Computed values

Calculations on the reaction O-H* + SiH2(NEt2)2 → O-SiH2(NEt2)* + HNEt2 (first ligand exchange) on α-cristobalite SiO2(101) with 4.9 single silanols per nm² (1.63 nm² cell) with ωB97M-V//r2SCAN+rVV10 with a CCSD(T) cluster correction (remark: not checked against measurements) yield an adsorption energy before reaction (negative if bound) of -1.04 eV, a reaction energy (from the separated reactants to the separated products) of -1.04 eV, a reaction energy (from the separated reactants to the adsorbed products, before desorption) of -1.48 eV and a desorption energy of the gaseous product of 0.45 eV.

Calculations on the etch step (*Si)2(*SiH)SiF + HF(g) → (*Si)2SiF2 + *SiH2 (HF breaking the Si-Si dimer bond; doped with P; P in place of a subsurface Si, two bonds from the site) on Si(100)-(2×1):H with one H per dimer atom (1.18 nm² surface cell) with r2SCAN+rVV10 (remark: not checked against measurements; a state is metallic, and so sensitive to the k-mesh) yield an adsorption energy before reaction (negative if bound) of -0.39 eV.

Calculations on the ligand transfer F* + TiCl4 → Cl* + TiFCl3, which hands Cl to a top Ga atom (originally bonded to 3 F and 2 O) on fluorinated β-phase Ga2O3(010) with 11.6 F per square nanometre (1.37 nm² surface cell) with RPBE//r2SCAN+rVV10 (remark: not checked against measurements; the surface is metastable, as it has a lower form) yield an adsorption energy before reaction (negative if bound) of 0.06 eV, a reaction energy (from the separated reactants to the separated products) of -0.47 eV, a reaction energy (from the separated reactants to the adsorbed products, before desorption) of -0.15 eV and a desorption energy of the gaseous product of -0.31 eV.

Calculations on the reaction SiHCl(g) + H* → SiH2Cl* (insertion in a surface bond) at a surface Ge atom next to Si on Si(001)-(2×1)-H surface (2.36 nm² surface cell) with ωB97M-V//r2SCAN+rVV10 with a CCSD(T) cluster correction (remark: not checked against measurements) yield an adsorption energy before reaction (negative if bound) of -0.76 eV and a reaction energy (from the separated reactants to the product) of -2.52 eV.